DFT results

When the point defect Cd(In) in chalcopyrite silver indium ditelluride (1 out of 8) is calculated with r²SCAN+rVV10 (remark: doubtful), the energy of substitution is 0.48 eV.

We ran SOGGA on a (001)-oriented slab of Ag4 Se5 Sn1 (t ≈ 8 Å, outermost Sn atoms replaced with Pb) and found that its density of states N(E) averaged over approximately E_F ± 0.2 eV is 0.709 states/eV per atom.

When Ni1 Ti2 Zn5 (I4/mmm, no. 139) is calculated with MACE-MPA-0 (machine-learned potential), the B_0 is 108 GPa.

When Hf4 S1 Te7 (P3m1, no. 156) is calculated with rVV10, the volume per atom is 30.6 Å^3/atom.